## the reaction Ru(cymene)(chd)* → Ru(cyclo[C(CH(CH2)(CH3))CHCHC(CH3)CHCH])(chd)* + H* on Ru(10-15) precovered with 5.9 CO per nm², 1.69 nm² cell, chd: 1,3-cyclohexadiene, cymene: p-cymene
rev-vdW-DF2 results
remark: this method missed its lab check on clean surfaces' barriers
transition-state destabilisation relative to the clean surface, both energies referenced to the gas (positive = less stable): 1.46 eV

## the reaction H2* → 2 H* on Al-terminated Al3Ta(110) precovered with 2.9 I per nm², 1.4 nm² cell
r2SCAN+rVV10//rev-vdW-DF2 results
remark: the same calculation in rev-vdW-DF2 missed its lab check on clean surfaces' barriers; the saddle is mainly another motion than the bond's breaking; it binds differently on the clean surface
transition-state destabilisation relative to the clean surface, both energies referenced to the gas (positive = less stable): -0.27 eV

## reaction CH3CH(CH3)OH* → CH3CH(CH3)O* + H* on Rh(111) precovered with 1.3 hfac per nm², 1.57 nm² cell, hfac: hexafluoroacetylacetonate
rev-vdW-DF2 results
remark: this method missed its lab check on clean surfaces' barriers; the barrier may be too high, as the path starts above the reactants' lowest state; the clean surface's cell may differ in width
transition-state destabilisation relative to the clean surface, both energies referenced to the gas (positive = less stable): -0.15 eV

## reaction Pt(CH3)2(CO)2* → Pt(CH3)(CO)2* + CH3* on Si-terminated PtSi(011) (axes b < a < c) precovered with 17.7 Pt per nm², in-plane cell area 1.58 nm²
RPBE//rev-vdW-DF2 results
remark: the clean surface's value is doubtful
transition-state destabilisation relative to the clean surface, both energies referenced to the gas (positive = less stable): -0.49 eV

## TiBr4* → TiBr3* + Br* step on Al-terminated Al3Ti(110) at a C2H5 precoverage of 5.7 nm⁻², in-plane cell area 1.4 nm²
r2SCAN+rVV10//rev-vdW-DF2 results
remark: the same calculation in rev-vdW-DF2 missed its lab check on clean surfaces' barriers; the barrier may be too high, as the path starts above the reactants' lowest state; the program warned about an electronic state; the layer rearranges into a higher form than its reference, and a lower one may exist; only an estimate, as no saddle converged; it binds differently on the clean surface; the clean surface's value is doubtful
transition-state destabilisation relative to the clean surface, both energies referenced to the gas (positive = less stable): 2.64 eV

## dissociation of adsorbed CH3CH(CH3)OH into adsorbed CH3CH(CH3)O and H on Ir(111) with 1.9 preadsorbed Cp ligands per nm², in-plane cell area 1.61 nm²
r2SCAN+rVV10//rev-vdW-DF2 results
remark: the same calculation in rev-vdW-DF2 missed its lab check on clean surfaces' barriers; the layer has a lower arrangement that the search missed; it binds differently on the clean surface; the clean surface's cell may differ in width
transition-state destabilisation relative to the clean surface, both energies referenced to the gas (positive = less stable): 0.10 eV

## reaction Si3H8* → SiH3SiH2* + SiH3* on Si-terminated IrSi(011) (axes b < a < c) precovered with 7.6 Si per nm², in-plane cell area 1.57 nm²
RPBE//rev-vdW-DF2 results
remark: it binds differently on the clean surface; the clean surface's value is doubtful
transition-state destabilisation relative to the clean surface, both energies referenced to the gas (positive = less stable): 0.37 eV

## Si3H8* → SiH3SiHSiH3* + H* on a RuSi(110) slab (CsCl type, Ru/Si-terminated) with a preadsorbed Cl coverage of 7.2 nm⁻², in-plane cell area 0.97 nm²
rev-vdW-DF2 results
remark: this method missed its lab check on clean surfaces' barriers; the barrier may be too high, as the path starts above the reactants' lowest state; the surface itself rearranges; the clean surface was searched harder than the layer
transition-state destabilisation relative to the clean surface, both energies referenced to the gas (positive = less stable): 1.95 eV

## dissociation of adsorbed CH3OH into adsorbed CH3O and H on Mo(321) with 1.2 preadsorbed ethylbenzene molecules per nm², 1.67 nm² cell, PhEt: ethylbenzene
RPBE//rev-vdW-DF2 results
remark: the clean surface's cell may differ in width
transition-state destabilisation relative to the clean surface, both energies referenced to the gas (positive = less stable): 0.14 eV

## Si3H8* → SiH3SiHSiH3* + H* step on a CoSi(100) slab with Co/Si termination and 3.2 Me-amd per nm² already adsorbed, 1.56 nm² cell, Me-amd: N,N'-dimethylacetamidinate
RPBE//rev-vdW-DF2 results
remark: the layer has a lower arrangement that the search missed; the barrier may be far too high, as the path may not begin at the reactant's lowest pose; the clean surface's cell may differ in width; the clean surface's value is doubtful
transition-state destabilisation relative to the clean surface, both energies referenced to the gas (positive = less stable): 5.28 eV

## dissociation of adsorbed SiHCl3 into adsorbed SiCl3 and H on Cl-covered, Si-terminated tetragonal WSi2(112) (8.0 Cl nm⁻²), in-plane cell area 1.24 nm²
RPBE//rev-vdW-DF2 results
remark: the surface itself rearranges; counts from the reactant's rearranged layer; the top may be too high, as its layer is in a higher form than the reactant's; may include a further rebuilding of the surface; it binds differently on the clean surface
transition-state destabilisation relative to the clean surface, both energies referenced to the gas (positive = less stable): 3.55 eV

## SiH2Cl2* → SiHCl2* + H* step on Si-terminated TaSi2(10-12) at a CH3O precoverage of 7.9 nm⁻², in-plane cell area 1.53 nm²
RPBE//rev-vdW-DF2 results
remark: the layer has a lower arrangement that the search missed; the surface itself rearranges; counts from the reactant's rearranged layer; the top may be too high, as its layer is in a higher form than the reactant's; the search may have missed a lower arrangement of the layer; may include a further rebuilding of the surface; the barrier may be too low, as DFT didn't follow the whole path; it binds differently on the clean surface
transition-state destabilisation relative to the clean surface, both energies referenced to the gas (positive = less stable): 2.21 eV

## reaction OH* → H* + O* on Si-terminated Mo3Si(110) precovered with 17.7 O per nm², in-plane cell area 1.35 nm²
optB88-vdW//rev-vdW-DF2 results
remark: the same calculation in rev-vdW-DF2 missed its lab check on clean surfaces' barriers; the layer has a lower arrangement that the search missed; the barrier may be too high, as the path starts above the reactants' lowest state; the surface itself rearranges; counts from the reactant's rearranged layer; the top may be too high, as its layer is in a higher form than the reactant's; may include a further rebuilding of the surface
transition-state destabilisation relative to the clean surface, both energies referenced to the gas (positive = less stable): 0.00 eV

## reaction Al(C2H5)3* → Al(C2H5)2* + C2H5* on Al/Sc-terminated Al3Sc(111) precovered with 2.5 Me-amd per nm², 2.03 nm² cell, Me-amd: N,N'-dimethylacetamidinate
r2SCAN+rVV10//rev-vdW-DF2 results
remark: the same calculation in rev-vdW-DF2 missed its lab check on clean surfaces' barriers; the layer rearranges into a higher form than its reference, and a lower one may exist; the clean surface's cell may differ in width
transition-state destabilisation relative to the clean surface, both energies referenced to the gas (positive = less stable): 1.34 eV

## the reaction CH3* → CH2* + H* on Si-terminated NiSi2(111) precovered with 15.6 Si per nm², 1.15 nm² cell
optB88-vdW//rev-vdW-DF2 results
remark: the same calculation in rev-vdW-DF2 missed its lab check on clean surfaces' barriers; the barrier may be too high, as the path starts above the reactants' lowest state; the surface itself rearranges
transition-state destabilisation relative to the clean surface, both energies referenced to the gas (positive = less stable): 0.09 eV

## the reaction Ni(CH2CHCH2)(Cp)* → Ni(Cp)* + CH2CHCH2* on Al/Ni-terminated NiAl(110) precovered with 5.3 CH3 per nm², 0.94 nm² cell
rev-vdW-DF2 results
remark: this method missed its lab check on clean surfaces' barriers; DFT didn't follow the whole path; the clean surface's value is doubtful; it binds differently on the clean surface
transition-state destabilisation relative to the clean surface, both energies referenced to the gas (positive = less stable): -0.16 eV

## reaction SiH3CH3* → SiH2CH3* + H* on Si-terminated CoSi2(111) precovered with 4.0 (Cp) per nm², in-plane cell area 1.49 nm²
rev-vdW-DF2 results
remark: this method missed its lab check on clean surfaces' barriers; the layer has a lower arrangement that the search missed; the barrier may be too high, as the path starts above the reactants' lowest state; the saddle is mainly another motion than the bond's breaking; the clean surface's cell may differ in width; it binds differently on the clean surface
transition-state destabilisation relative to the clean surface, both energies referenced to the gas (positive = less stable): 0.80 eV

## CHCCH* → CHC* + CH* over NiSi(111) terminated by Ni and Si, O precoverage 13.0 nm⁻², in-plane cell area 1.16 nm²
optB88-vdW//rev-vdW-DF2 results
remark: the same calculation in rev-vdW-DF2 missed its lab check on clean surfaces' barriers; the layer has a lower arrangement that the search missed; the barrier may be too high, as the path starts above the reactants' lowest state; the surface itself rearranges; counts from the reactant's rearranged layer; the top may be too high, as its layer is in a higher form than the reactant's; may include a further rebuilding of the surface
transition-state destabilisation relative to the clean surface, both energies referenced to the gas (positive = less stable): 0.58 eV

## reaction RuCp2* → Ru(Cp)* + (Cp)* on Al-terminated RuAl(100) precovered with 14.9 Al per nm², in-plane cell area 1.61 nm²
rev-vdW-DF2 results
remark: this method missed its lab check on clean surfaces' barriers; the layer is metastable; DFT didn't follow the whole path; it binds differently on the clean surface; the clean surface's value is doubtful
transition-state destabilisation relative to the clean surface, both energies referenced to the gas (positive = less stable): -1.76 eV

## SiH3N(CH3)2(ads) → N(CH3)2(ads) + SiH3(ads) on Si-terminated TiSi2(111) (C54 phase) precovered with 8.8×10¹⁴ Br atoms/cm², in-plane cell area 1.36 nm²
rev-vdW-DF2 results
remark: this method missed its lab check on clean surfaces' barriers; the layer has a lower arrangement that the search missed; the surface itself rearranges; the layer rearranges into a higher form than its reference, and a lower one may exist; the search may have missed a lower arrangement of the layer; may include a further rebuilding of the surface; the layer is metastable; only an estimate, as no saddle converged; it binds differently on the clean surface; the clean surface's value is doubtful
transition-state destabilisation relative to the clean surface, both energies referenced to the gas (positive = less stable): 2.23 eV

## reaction SiH3N(CH3)2* → N(CH3)2* + SiH3* on Si-terminated tetragonal MoSi2(112) precovered with 3.6 (Cp) per nm², in-plane cell area 1.65 nm²
rev-vdW-DF2 results
remark: this method missed its lab check on clean surfaces' barriers; the layer rearranges into a higher form than its reference, and a lower one may exist; the search may have missed a lower arrangement of the layer; it binds differently on the clean surface; the clean surface's cell may differ in width
transition-state destabilisation relative to the clean surface, both energies referenced to the gas (positive = less stable): 1.90 eV